DFT results

With r²SCAN, we obtain for ordered Zr0.75Ti0.25O2 (P-43m) (under biaxial strain of -2.4% in the (001) plane) a mean electron mass of 2.27 m_e.